First-principles data

Task: estimate the r2SCAN+rVV10 result for TlOCl in Aem2.
Answer: V/N 22.7 Å³ per atom

Q: What does DFT-r2SCAN give for NdNiGe in Pnma?
A: The V/N is 19.0 Å³ per atom.